Calculated properties

According to PET-OMat-S (machine-learned potential), Ga5N2P3 (space group R3m) has a G_H of 53.80 GPa, an aggregate Young's modulus Y (VRH) of 134.8 GPa, a stiffness matrix element C11 of 158.2 GPa, a stiffness matrix element C12 of 53.32 GPa, a stiffness matrix element C13 of 47.29 GPa and a stiffness matrix element C33 of 212.5 GPa.
According to MACE-MPA-0 (machine-learned potential), Mg2Hg2Zn3S7 (space group No. 8) has a G_H of 21.95 GPa, an aggregate Young's modulus Y (VRH) of 58.57 GPa, a Poisson's ratio (Voigt–Reuss–Hill average) of 0.334, a longitudinal sound velocity v_l (polycrystalline) of 4.415 km/s, a v_t (polycrystal) of 2.205 km/s and an elastic Debye temperature θ_D of 259.5 K.
At the MACE-MPA-0 (machine-learned potential) level, Hf3Sn (space group No. 221) shows a G_H of 41.52 GPa, an aggregate Young's modulus Y (VRH) of 112.3 GPa, a stiffness matrix element C11 of 147.3 GPa, a stiffness matrix element C12 of 115.8 GPa, a stiffness matrix element C44 of 77.64 GPa and a Poisson's ratio (Voigt–Reuss–Hill average) of 0.352.
At the PET-OMat-S (machine-learned potential) level, MnFePdNi9 (space group No. 99) shows a G_H of 87.00 GPa, an aggregate Young's modulus Y (VRH) of 225.0 GPa, a stiffness matrix element C11 of 248.8 GPa, a stiffness matrix element C12 of 149.6 GPa, a stiffness matrix element C13 of 145.1 GPa and a stiffness matrix element C33 of 252.0 GPa.
At the PET-OMat-S (machine-learned potential) level, Sc2Al3P3S3 (space group No. 25) shows a G_H of 11.07 GPa, an aggregate Young's modulus Y (VRH) of 30.40 GPa, a Poisson's ratio (Voigt–Reuss–Hill average) of 0.373, a longitudinal sound velocity v_l (polycrystalline) of 4.943 km/s, a v_t (polycrystal) of 2.223 km/s and an elastic Debye temperature θ_D of 257.9 K.
At the PET-MAD-S 1.6+D3(BJ) (machine-learned potential) level, Sc2Bi2Sb2Te9 (space group No. 8) shows a G_H of 16.96 GPa, an aggregate Young's modulus Y (VRH) of 42.17 GPa and a Poisson's ratio (Voigt–Reuss–Hill average) of 0.243.
At the DFT-PBEsol level, Co4NiCu (space group No. 174) shows a G_H of 98.37 GPa, an aggregate Young's modulus Y (VRH) of 257.7 GPa, a stiffness matrix element C11 of 369.5 GPa, a stiffness matrix element C12 of 185.5 GPa, a stiffness matrix element C13 of 126.0 GPa and a stiffness matrix element C33 of 421.1 GPa.
According to MACE-MPA-0+D3(BJ) (machine-learned potential), ScBr2I (space group No. 12) has a G_H of 7.40 GPa, an aggregate Young's modulus Y (VRH) of 18.53 GPa and a Poisson's ratio (Voigt–Reuss–Hill average) of 0.252.